Calculated properties

Crystal	Space group	System	Functional	Remark	Result
sphalerite ZnSe	-	As_Se defect, overall spin moment 0 μB when the defect charge is +1, 1 μB when it is 0	DFT-r2SCAN	one vibration describes it poorly; one charge would lose its carrier to a band; from an extrapolated curve; such values missed their lab check	SHR in charge state +1, from the geometry of charge state 0 16
cubic In₂O₃	-	(V_In + Zn_In) complex, on In bonded to 6 O at 2.18 Å on average and In bonded to 6 O at 2.19 Å on average, magnetization 0 μB per cell at charge -2 and 1 μB per cell at charge -3, not the lowest-energy form at charge -2	DD-r2SCAN	one charge is never the lowest (negative U); a lower electronic state was found; the pair isn't bound at some charges; one vibration describes it poorly; from an extrapolated curve; such values missed their lab check	SHR in charge state -3, from the geometry of charge state -2 120
sphalerite (ZnS)	-	Hᵢ defect, overall spin moment 0 μB when the defect charge is +1, 1 μB when it is 0	DFT-r2SCAN	a lower electronic state was found; one charge is never the lowest (negative U); one vibration describes it poorly; such values missed their lab check	SHR in charge state +1, from the geometry of charge state 0 100; effective phonon energy ħΩ in charge state +1, along the +1/0 configuration coordinate 26 meV; effective phonon energy ħΩ in charge state 0, along the +1/0 configuration coordinate 26 meV
anatase (TiO₂)	-	V_Ti defect, spin magnetic moments of 0 and 1 μB in charge states -2 and -3, respectively, metastable in charge state -2	HISS	one charge is never the lowest (negative U); a lower electronic state was found; one vibration describes it poorly; such values missed their lab check	SHR in charge state -2, from the geometry of charge state -3 33; effective phonon energy ħΩ in charge state -2, along the -2/-3 configuration coordinate 94 meV; effective phonon energy ħΩ in charge state -3, along the -2/-3 configuration coordinate 42 meV
quartz (SiO₂)	P3₂21, #154	(Hf_Si + F_O) complex, spin magnetic moments of 0 and 1 μB in charge states +1 and 0, respectively, metastable in charge state 0	DFT-r2SCAN	it has rearranged away from the named sites; one charge is never the lowest (negative U); one vibration describes it poorly; from an extrapolated curve; such values missed their lab check	SHR in charge state 0, from the geometry of charge state +1 91
α-quartz GeO2	P3121	vacancy of Ge, net spin 0 μB at charge 0 and 1 μB at charge -1, in a metastable form at charge 0	DD-r2SCAN	a lower electronic state was found; it has rearranged away from the named sites; one charge is never the lowest (negative U); one vibration describes it poorly; from an extrapolated curve; such values missed their lab check	SHR in charge state -1, from the geometry of charge state 0 98
bixbyite Y₂O₃	-	Oᵢ defect, overall spin moment 0 μB when the defect charge is +2, 1 μB when it is +1	DFT-HSE06	one vibration describes it poorly; from an extrapolated curve; such values missed their lab check	SHR in charge state +2, from the geometry of charge state +1 31
wurtzite ZnO	P6₃mc, #186	(V_O + Ag_Zn) complex, overall spin moment 1 μB when the defect charge is +2, 0 μB when it is +1	DFT-HSE06	one vibration describes it poorly; from an extrapolated curve; such values missed their lab check	SHR in charge state +2, from the geometry of charge state +1 59
hafnon (HfSiO₄)	-	N_O defect, overall spin moment 0 μB when the defect charge is +1, 1 μB when it is 0	HISS	one charge is never the lowest (negative U); the same atoms are lower as another defect; the spin is unsure; a lower electronic state was found; one vibration describes it poorly; such values missed their lab check	SHR in charge state +1, from the geometry of charge state 0 31; effective phonon energy ħΩ in charge state +1, along the +1/0 configuration coordinate 75 meV; SHR in charge state 0, from the geometry of charge state +1 140; effective phonon energy ħΩ in charge state 0, along the +1/0 configuration coordinate 37 meV
β-Si3N4	P63/m	B on Si's site next to C on Si's site, net spin 1 μB at charge -2 and 0 μB at charge -3	HISS	the pair isn't bound at some charges; one vibration describes it poorly; such values missed their lab check	SHR in charge state -2, from the geometry of charge state -3 33; effective phonon energy ħΩ in charge state -2, along the -2/-3 configuration coordinate 82 meV; SHR in charge state -3, from the geometry of charge state -2 22; effective phonon energy ħΩ in charge state -3, along the -2/-3 configuration coordinate 93 meV; full width at half maximum of the emission band at 0 K for hole capture at charge -3 0.72 eV
diamond-cubic Ge	Fd3̄m, #227	(Sb_Ge + P_Ge) complex, overall spin moment 1 μB when the defect charge is +1, 0 μB when it is 0	DFT-HSE06	one charge is never the lowest (negative U); it has rearranged away from the named sites; the pair isn't bound at some charges; one vibration describes it poorly; from an extrapolated curve; such values missed their lab check	SHR in charge state +1, from the geometry of charge state 0 45; SHR in charge state 0, from the geometry of charge state +1 27
4H-SiC	-	(Cᵢ + P_C) complex, quasi-cubic (k) C site, total magnetic moment 0 μB for q = +3 and 1 μB for q = +2, metastable configuration for q = +3	HISS	it has rearranged away from the named sites; the pair isn't bound at some charges; one vibration describes it poorly; such values missed their lab check	SHR in charge state +3, from the geometry of charge state +2 18; effective phonon energy ħΩ in charge state +3, along the +3/+2 configuration coordinate 48 meV; SHR in charge state +2, from the geometry of charge state +3 12; effective phonon energy ħΩ in charge state +2, along the +3/+2 configuration coordinate 67 meV
m-ZrO₂	-	Oᵢ defect, overall spin moment 1 μB when the defect charge is +1, 0 μB when it is 0	HISS	one charge is never the lowest (negative U); one vibration describes it poorly; such values missed their lab check	SHR in charge state +1, from the geometry of charge state 0 52; effective phonon energy ħΩ in charge state +1, along the +1/0 configuration coordinate 27 meV; SHR in charge state 0, from the geometry of charge state +1 52; effective phonon energy ħΩ in charge state 0, along the +1/0 configuration coordinate 33 meV; 0 K emission peak width (FWHM) for capture of a CBM electron by the +1 charge state 0.43 eV
rutile SnO2	P42/mnm	S on O's site, net spin 0 μB at charge +2 and 1 μB at charge +1, in a metastable form at charge +2	DD-r2SCAN	one charge is never the lowest (negative U); a lower electronic state was found; one vibration describes it poorly; from an extrapolated curve; such values missed their lab check	SHR in charge state +1, from the geometry of charge state +2 96
bromellite (BeO)	-	B_Be defect, overall spin moment 0 μB when the defect charge is -1, 1 μB when it is -2	DD-r2SCAN	it has rearranged away from the named sites; one charge is never the lowest (negative U); one vibration describes it poorly; from an extrapolated curve; such values missed their lab check	SHR in charge state -2, from the geometry of charge state -1 78
alpha-Al2O3	R-3c	W on Al's site, net spin 1 μB at charge -2 and 0 μB at charge -3	DFT-HSE06	one charge is never the lowest (negative U); one vibration describes it poorly; a lower state was found; such values missed their lab check	SHR in charge state -2, from the geometry of charge state -3 41; effective phonon energy ħΩ in charge state -2, along the -2/-3 configuration coordinate 36 meV; SHR in charge state -3, from the geometry of charge state -2 35; effective phonon energy ħΩ in charge state -3, along the -2/-3 configuration coordinate 37 meV; full width at half maximum of the emission band at 0 K for hole capture at charge -3 0.57 eV
GaSb-I	-	V_Sb defect, overall spin moment 0 μB when the defect charge is +1, 1 μB when it is 0	DD-r2SCAN	one charge is never the lowest (negative U); one vibration describes it poorly; such values missed their lab check	SHR in charge state +1, from the geometry of charge state 0 36; effective phonon energy ħΩ in charge state +1, along the +1/0 configuration coordinate 10 meV; SHR in charge state 0, from the geometry of charge state +1 32; effective phonon energy ħΩ in charge state 0, along the +1/0 configuration coordinate 10 meV